First-principles data

SiO2 (space group Ia-3d), -1.5% biaxial strain in the (111) plane by r2SCAN -> frequency of the lowest Γ-point optical mode (negative values denote imaginary frequencies) -31.63 1/cm
In2ScB2N5 (space group R3m, rhombohedral) by HSE06 -> theoretical minimum vertical band gap 1.937 eV
CuPt-ordered Ga2PAs (space group R3m), at 0.5 GPa by r2SCAN -> harmonic mean of the directional hole effective masses 0.177 m₀
RuAgF6 (space group R-3, rhombohedral), uniaxially strained by +2.4% along [0001] by HSE06 -> total magnetic moment per atom 0.4 μB per atom
Zn3InAlS6 (space group R3, rhombohedral), in the Zn3InAlSe6 lattice by HSE06 -> mean nearest-neighbour (NN) spacing 2.348 Å, avg. 1NN shell distance (S site) 2.438 Å
HgCdSeTe (space group Fmm2) by HSE06 -> theoretical band gap Eg 0.6 eV
α-CTa2, at 2.5 GPa by PBEsol -> DOS within ~0.2 eV of EF 0.236 states/eV per atom, average Fermi velocity 4.450 10⁵ m/s
FeZnGe2O6 (space group R3, rhombohedral) by r2SCAN -> cell volume per atom 10 Å³ per atom
Y3ScGeBiTe2 (space group Pm, monoclinic) by MS-PBEl -> DOS within ~0.2 eV of EF 0.297 states/eV per atom
GeSnO3 (space group R3m, rhombohedral) by MACE-MPA-0 (machine-learned potential) -> cell volume per atom 14 Å³ per atom
Hf4Fe3Co (space group P4/mmm, tetragonal) by MACE-MPA-0 (machine-learned potential) (remark: without LO-TO splitting) -> highest Γ-point phonon frequency 224 1/cm
Y2ReRu2 (space group Immm, orthorhombic) by PBEsol+DMFT -> largest persistent d-electron local moment in the paramagnet 0.071 μB, largest equal-time local magnetic moment of any d shell 1.527 μB, quasi-particle mass in units of the bare band mass 1.079